DFT results

Ta<sub>3</sub>O<sub>7</sub>F in Cmmm by r2SCAN -> calculated density 8.44 g/cc, decomposition energy ΔE<sub>d</sub> (compound minus competing phases) -15 meV atom⁻¹, energy of cohesion 7.22 eV per atom
Cs<sub>2</sub>IrF<sub>6</sub> (cesium hexafluoroiridate(IV)) in P-3m1 by r2SCAN -> calculated density 5.65 g/cc, decomposition energy ΔE<sub>d</sub> (compound minus competing phases) -61 meV atom⁻¹, energy of cohesion 3.98 eV per atom
Li<sub>3</sub>Mg<sub>4</sub>Hf<sub>9</sub>Cd<sub>2</sub> in R3 by r2SCAN -> calculated density 8.53 g/cc, decomposition energy ΔE<sub>d</sub> (compound minus competing phases) 258 meV atom⁻¹, energy of cohesion 3.77 eV per atom, total DOS at the Fermi energy 0.55 per eV per atom
Rb<sub>3</sub>VO<sub>4</sub> (rubidium orthovanadate) in P-42<sub>1</sub>c by r2SCAN -> calculated density 3.83 g/cc, decomposition energy ΔE<sub>d</sub> (compound minus competing phases) 42 meV atom⁻¹, energy of cohesion 4.59 eV per atom
Ni2Ge in Pnma, no spin by r2SCAN -> calculated density 9.10 g/cc, energy of cohesion 4.65 eV per atom, total DOS at the Fermi energy 0.51 per eV per atom
YVO4 in I41/amd by r2SCAN -> calculated density 4.24 g/cc, decomposition energy ΔE<sub>d</sub> (compound minus competing phases) -204 meV atom⁻¹, energy of cohesion 6.65 eV per atom [expt.: density = 4.22 g/cm³ (298 K)]
K<sub>2</sub>MgSiS<sub>4</sub> in C2 by r2SCAN -> calculated density 1.98 g/cc, decomposition energy ΔE<sub>d</sub> (compound minus competing phases) 36 meV atom⁻¹, energy of cohesion 3.84 eV per atom
ScCrH<sub>4</sub> in P4/mmm by r2SCAN -> calculated density 3.59 g/cc, decomposition energy ΔE<sub>d</sub> (compound minus competing phases) 41 meV atom⁻¹, energy of cohesion 3.17 eV per atom, total DOS at the Fermi energy 0.17 per eV per atom